- gas-phase dissociative ionization e⁻ + GaMe3(OMe2) → GaMe3 + Me2O⁺ + 2 e⁻: CCSD(T)//ωB97X-D3(BJ) (remark: not checked against measurements) thermochemical threshold energy at 0 K 10.51 eV
- cassiterite (SnO2), Au_Sn defect, charge 0, spin 1/2, about C2h symmetry, nucleus: Sn with 6 O at 2.05 to 2.07 Å, 5.73 Å from the atom with the most spin, mean of 4 alike: PBEsol on HSE06 geometries net spin on the atom (in its Voronoi cell) 0.000 electrons
- amorphous InGaZnO_x (In/Ga/Zn molar ratio 2/3/1), O atom (neighbours Zn at 1.91 Å (which has 4 O), In at 2.09 Å (5 O), In at 2.11 Å (5 O); 2.46 Å from the defect) at an O vacancy (charge 0; the missing O was bonded to 2 In and 1 Ga; nearest metals Ga at 1.5 Å, In at 1.7 Å, In at 2.5 Å, Ga at 2.8 Å and Zn at 3.1 Å): r2SCAN ΔSCF (remark: not checked against measurements; a learned potential made the glass) core-level O 1s binding-energy shift (relative to its element's mean in the defect-free film) -0.07 eV
- amorphous Si3N4 with 4.3 NH2 and 4.3 NH per nm², etch step (*N)3Si(NH2) + HF(g) + HF(g) → (*N)2SiF(NH2) + *NH + HF(g) (HF breaking the Si-N back bond, with a second HF as the proton's relay), site with one Si atom initially bonded to four N atoms (1.73, 1.73, 1.79, 1.79 Å), 1.16 nm² surface cell: transition-state theory on r2SCAN+rVV10 (remark: this method missed its lab check on barriers; a higher saddle may lie on the way; its edge-sharing tetrahedra may be unusually reactive; one patch of a glass that a learned potential made; one site of one small amorphous model; the saddle may be that of another motion; the surface is metastable, as it has a lower form) log10 of the rate constant of crossing the barrier in s⁻¹ (from the adsorbed state, 25 °C) -1.7, log10 of the rate constant of crossing the barrier in s⁻¹ (from the adsorbed state, 250 °C) 4.4, log10 of the rate constant of crossing the barrier in s⁻¹ (from the adsorbed state, 600 °C) 7.7
- α-cristobalite SiO2(101) surface with 4.9 single silanol groups per nm², W atom (in F4H3N2W; bonded to 4 F and 2 N, and to O of the surface) of the adsorbed product of the step O-WF5* + N2H4 → O-WF4(NHNH2)* + HF (earlier: WF6 binds at O-H and loses F as HF), surface concentration Γ = 0.61 nm⁻²: r2SCAN ΔSCF on r2SCAN+rVV10 geometries (remark: not checked against measurements; the product may have lower forms; less sure, as electrons probably drifted into a level that the hole pulls down; less sure for a transition metal in a compound) core-level W 4f7/2 binding-energy shift (relative to W bonded to 6 F in gaseous WF6) -3.35 eV, final-state (screening) part of the W 4f7/2 shift (relative to W bonded to 6 F in gaseous WF6) -1.48 eV
- gaseous ZnEt(SH), name: ethyl(sulfanyl)zinc: binary-encounter-Bethe (BEB) theory on Hartree-Fock orbitals with an ωB97M-V threshold (remark: this method missed its lab check) peak total electron-impact ionization cross section 12.4 Å²
- amorphous In-Ga oxide (In:Ga = 2:1), O atom (bonded to 3 In; 2.87 Å from the defect) at an O vacancy with one H 2.8 Å away (charge -1; as H on metal; the missing O was bonded to 2 In and 2 Ga; the metals nearest to the vacant site are In at 1.8 Å, Ga at 1.9 Å, In at 2.2 Å, Ga at 2.5 Å and Ga at 3.6 Å): DFT (r2SCAN) (remark: not checked against measurements; a learned potential made the glass; metals trap two of the electrons, and in HSE06 such forms are almost never as stable as charge +1; includes a lasting rearrangement of the glass; without the cell's charged background, about 0.2 eV higher per unit of positive charge; with the core hole its sign may differ) initial-state O 1s binding-energy shift (relative to its element's mean in the defect-free film) -0.69 eV, initial-state O 1s binding-energy shift (relative to the same atom without the defect) -0.02 eV
- the gas-phase reaction SiH2(NEt2)2 + HF → SiH2F(NEt2) + HNEt2: ωB97M-V//PBE0-D3(BJ) (remark: not checked against measurements; the reactants first form a complex; the barrier from the reactants' complex may be much higher) activation enthalpy at 298 K (one step, from separated reactants) -3.1 kJ/mol, Gibbs energy of activation at 298 K and 1 bar (one step, from separated reactants) 47 kJ/mol, Gibbs energy of activation at 500 K and 1 bar (one step, from separated reactants) 80 kJ/mol, Gibbs energy of activation at 700 K and 1 bar (one step, from separated reactants) 113 kJ/mol
- Mo(110), with half a layer of O in threefold hollows (2×1), one impact of a neutral 50 eV Ar atom, incident at 75° from the normal, on a line that passes 1.77 Å from O 1.1 Å above the top and 0.94 Å from O 1.1 Å above the top, slab at 0 K: r2SCAN molecular dynamics (remark: one trajectory, not a mean) greatest depth of the Ar (below the host's highest atom, negative above it) -2.49 Å, closest approach of the projectile to any Mo atom 2.65 Å, closest approach of the projectile to any O atom 1.83 Å, greatest recoil energy of any of the slab's Mo atoms 1.08 eV, greatest recoil energy of any of the slab's O atoms 1.88 eV
- the gas-phase insertion RuCl4 + SiF2 → Ru(SiClF2)Cl3: ωB97M-V on a saddle from the learned potential OrbMol-v2 (remark: not checked against measurements; DFT didn't confirm this saddle; a ground state's spin is unsure) transition-state electronic energy relative to the separated reactants (singlet path) -9.7 kJ/mol
- dissociation of adsorbed SiIOCH3 to adsorbed CH3O and SiI on Si-terminated HfSi(210) (lattice constants b < c < a): rev-vdW-DF2 O-Si distance in the transition state (breaking bond) 2.58 Å, magnitude of the transition state's imaginary frequency (rigid slab) 152 cm-1, net Bader charge on the adsorbate in the transition state -0.88 e, zero-point correction to the forward barrier -0.04 eV
- tungstenite (WS2) (P63/mmc, #194), H_i–Nb_W complex, 2H polytype, at the measured lattice, charge 0, atom: W with 1 H at 1.84 Å and 6 S at 2.39 to 2.44 Å, 1.8 Å from the defect: HSE06 ΔSCF on r2SCAN geometries (remark: such values missed their lab check, which had only other elements) core-level W 4f binding-energy shift (relative to the perfect crystal) 0.37 eV